* ZnInGaO4 in R3m, Fe on Zn's site, ordered model, charge +1, 5 unpaired electrons, no free-carrier scattering, averaged over directions: r2SCAN + T-matrix and Boltzmann transport (remark: this method missed its lab check on dopants that give free carriers; the defect's scattering is probably a little low; leaves out scattering by the defect's spin or reorientation; the real, disordered material conducts heat much less well) defect concentration at which κ_latt(300 K) is 10% below its defect-free value 2.9e+20 cm^-3
* cubic diamond (C), substitutional Pt dopant, q = +2, without phonon-carrier scattering: HSE06 (partly with r2SCAN force constants) + T-matrix and Boltzmann transport (remark: the same calculation in r2SCAN missed its lab check on dopants that give free carriers; from a small supercell, whose images affect the defect strongly) defect concentration at which κ_latt(300 K) is 10% below its defect-free value 1.3e+18 cm^-3, defect concentration at which κ_latt(300 K) is 50% below its defect-free value 1.8e+19 cm^-3
* 4H-SiC in P63mc, Pt incorporated on the C sublattice, 4H polytype, quasicubic carbon site, +2 charge state, without phonon-electron scattering, orientational average: PBEsol (partly with r2SCAN force constants) + T-matrix and Boltzmann transport (remark: the same calculation in r2SCAN missed its lab check on dopants that give free carriers; the defect's scattering is probably a little low; from a small supercell, whose images affect the defect strongly) defect concentration at which κ_latt(300 K) is 10% below its defect-free value 1.4e+18 cm^-3, defect concentration at which κ_latt(300 K) is 50% below its defect-free value 2.5e+19 cm^-3
* alpha-Ga2O3 in R-3c, In incorporated on the Ga sublattice, neutral defect, directionally averaged: HSE06 (partly with r2SCAN force constants) + T-matrix and Boltzmann transport (remark: the same calculation in r2SCAN missed its lab check) defect concentration at which κ_latt(300 K) is 10% below its defect-free value 2.7e+20 cm^-3
* zinc blende BP in F-43m, N incorporated on the P sublattice, neutral charge state: PBEsol (partly with r2SCAN force constants) + T-matrix and Boltzmann transport (remark: the same calculation in r2SCAN missed its lab check) defect concentration at which κ_latt(300 K) is 10% below its defect-free value 2.7e+19 cm^-3, defect concentration at which κ_latt(300 K) is 50% below its defect-free value 4.5e+20 cm^-3
* alpha-Al2O3 in R-3c, Li interstitial defect, charge state +1, free-carrier scattering neglected, directionally averaged: r2SCAN + T-matrix and Boltzmann transport (remark: this method missed its lab check on dopants that give free carriers; the defect's scattering is probably a little low) defect concentration at which κ_latt(300 K) is 10% below its defect-free value 1.3e+20 cm^-3
* InAs, H incorporated on the As sublattice, relaxed off-site H, interstitial–vacancy-like configuration, defect charge +2, excluding scattering by free electrons and holes: r2SCAN + T-matrix and Boltzmann transport (remark: this method missed its lab check on dopants that give free carriers; the defect's scattering is probably a little low; the host's gap nearly or wholly closes in this functional) defect concentration at which κ_latt(300 K) is 10% below its defect-free value 1.9e+18 cm^-3, defect concentration at which κ_latt(300 K) is 50% below its defect-free value 3.5e+19 cm^-3
* AlAs, Si incorporated on the Al sublattice, q = +1, without phonon-carrier scattering: HSE06 (partly with r2SCAN force constants) + T-matrix and Boltzmann transport (remark: the same calculation in r2SCAN missed its lab check on dopants that give free carriers; the defect's scattering is probably a little low) defect concentration at which κ_latt(300 K) is 10% below its defect-free value 2.7e+19 cm^-3, defect concentration at which κ_latt(300 K) is 50% below its defect-free value 4.6e+20 cm^-3
* beta-Si3N4, Mg interstitial defect, charge state +2, free-carrier scattering neglected, directionally averaged: r2SCAN + T-matrix and Boltzmann transport (remark: this method missed its lab check on dopants that give free carriers; the defect's scattering is probably a little low; this method makes the pure crystal's conductivity far too high; a defect's relative effect may be much too large; rough, as an atom is too loosely held to be harmonic) defect concentration at which κ_latt(300 K) is 10% below its defect-free value 2.2e+19 cm^-3, defect concentration at which κ_latt(300 K) is 50% below its defect-free value 3.1e+20 cm^-3
* zinc-blende GeSi in F-43m, Al on Si's site, ordered model, charge -1, no free-carrier scattering: HSE06 (partly with r2SCAN force constants) + T-matrix and Boltzmann transport (remark: the same calculation in r2SCAN missed its lab check on dopants that give free carriers; the change in the bonds probably reaches beyond the atoms calculated; the real, disordered material conducts heat much less well) defect concentration at which κ_latt(300 K) is 10% below its defect-free value 2.7e+19 cm^-3, defect concentration at which κ_latt(300 K) is 50% below its defect-free value 4.4e+20 cm^-3
* Si, substitutional Co dopant, electrically neutral, paramagnetic with 1 unpaired e⁻: r2SCAN + T-matrix and Boltzmann transport (remark: this method missed its lab check; leaves out scattering by the defect's spin or reorientation; rough, as its electronic state depends on the k-points) defect concentration at which κ_latt(300 K) is 10% below its defect-free value 6.9e+17 cm^-3, defect concentration at which κ_latt(300 K) is 50% below its defect-free value 2.2e+19 cm^-3
* wurtzite GaN in P63mc, Bi on Ga's site, neutral, averaged over directions: r2SCAN + T-matrix and Boltzmann transport (remark: this method missed its lab check) defect concentration at which κ_latt(300 K) is 10% below its defect-free value 1.5e+18 cm^-3, defect concentration at which κ_latt(300 K) is 50% below its defect-free value 3.8e+19 cm^-3
* c-In2O3, Au incorporated on the In sublattice, S6 site of the In sublattice, net charge +2, ignoring scattering by free electrons and holes: r2SCAN + T-matrix and Boltzmann transport (remark: this method missed its lab check on dopants that give free carriers; the defect's scattering is probably a little low) defect concentration at which κ_latt(300 K) is 10% below its defect-free value 1.1e+20 cm^-3
* monoclinic ZrO2 in P21/c, H interstitial defect, charge state +1, free-carrier scattering neglected, directionally averaged: PBEsol (partly with r2SCAN force constants) + T-matrix and Boltzmann transport (remark: the same calculation in r2SCAN missed its lab check on dopants that give free carriers; the defect's scattering is probably a little low; the host's anharmonic force constants fit less well than usual) defect concentration at which κ_latt(300 K) is 10% below its defect-free value 3.1e+20 cm^-3
* wurtzite AlN in P63mc, Au on Al's site, charge +1, 3 unpaired electrons, no free-carrier scattering, averaged over directions: HSE06 (partly with r2SCAN force constants) + T-matrix and Boltzmann transport (remark: the same calculation in r2SCAN missed its lab check on dopants that give free carriers; the defect's scattering is probably a little low; leaves out scattering by the defect's spin or reorientation; from a small supercell, whose images affect the defect strongly) defect concentration at which κ_latt(300 K) is 10% below its defect-free value 1.9e+18 cm^-3, defect concentration at which κ_latt(300 K) is 50% below its defect-free value 4.2e+19 cm^-3
* cassiterite (SnO2), F incorporated on the O sublattice, charge state +1, free-carrier scattering neglected, directionally averaged: HSE06 (partly with r2SCAN force constants) + T-matrix and Boltzmann transport (remark: the same calculation in r2SCAN missed its lab check on dopants that give free carriers; the defect's scattering is probably a little low) defect concentration at which κ_latt(300 K) is 10% below its defect-free value 1.1e+20 cm^-3
* zinc-blende GaAs in F-43m, P on Ga's site, neutral: r2SCAN + T-matrix and Boltzmann transport (remark: this method missed its lab check) defect concentration at which κ_latt(300 K) is 10% below its defect-free value 1.7e+18 cm^-3, defect concentration at which κ_latt(300 K) is 50% below its defect-free value 4.6e+19 cm^-3
* InN, Sb incorporated on the In sublattice, charge state +2, free-carrier scattering neglected, directionally averaged: HSE06 (partly with r2SCAN force constants) + T-matrix and Boltzmann transport (remark: the same calculation in r2SCAN missed its lab check on dopants that give free carriers; the defect's scattering is probably a little low) defect concentration at which κ_latt(300 K) is 10% below its defect-free value 1.4e+19 cm^-3, defect concentration at which κ_latt(300 K) is 50% below its defect-free value 2.5e+20 cm^-3
* α-BeO, H incorporated on the O sublattice, H shifted off its lattice site (interstitial-like, adjacent vacancy), net defect charge -1, no phonon scattering by carriers, direction-averaged: r2SCAN + T-matrix and Boltzmann transport (remark: this method missed its lab check on dopants that give free carriers; the defect's scattering is probably a little low) defect concentration at which κ_latt(300 K) is 10% below its defect-free value 6.4e+18 cm^-3, defect concentration at which κ_latt(300 K) is 50% below its defect-free value 7.2e+19 cm^-3
* Ge, substitutional Se dopant, neutral charge state: r2SCAN + T-matrix and Boltzmann transport (remark: this method missed its lab check; rough, as its electronic state depends on the k-points; sensitive to a small gap between the defect's levels) defect concentration at which κ_latt(300 K) is 10% below its defect-free value 1e+19 cm^-3, defect concentration at which κ_latt(300 K) is 50% below its defect-free value 1.6e+20 cm^-3
* zinc blende BN, vacant B lattice site, q = -3, without phonon-carrier scattering: HSE06 (partly with r2SCAN force constants) + T-matrix and Boltzmann transport (remark: the same calculation in r2SCAN missed its lab check on dopants that give free carriers; the defect's scattering is probably a little low; a lower structure may have been missed; this charge state may not be the stable one) defect concentration at which κ_latt(300 K) is 10% below its defect-free value 8.7e+18 cm^-3, defect concentration at which κ_latt(300 K) is 50% below its defect-free value 1.2e+20 cm^-3
* m-HfO2, P incorporated on the Hf sublattice, -1 charge state, P relaxed off-center, excluding scattering by free carriers, orientationally averaged: r2SCAN + T-matrix and Boltzmann transport (remark: this method missed its lab check on dopants that give free carriers; the defect's scattering is probably a little low; the host's anharmonic force constants fit less well than usual) defect concentration at which κ_latt(300 K) is 10% below its defect-free value 5.4e+19 cm^-3, defect concentration at which κ_latt(300 K) is 50% below its defect-free value 8.1e+20 cm^-3
* CdTe, Zn incorporated on the Cd sublattice, neutral charge state: r2SCAN + T-matrix and Boltzmann transport (remark: this method missed its lab check; a lower structure may have been missed; this charge state may not be the stable one) defect concentration at which κ_latt(300 K) is 10% below its defect-free value 1.2e+20 cm^-3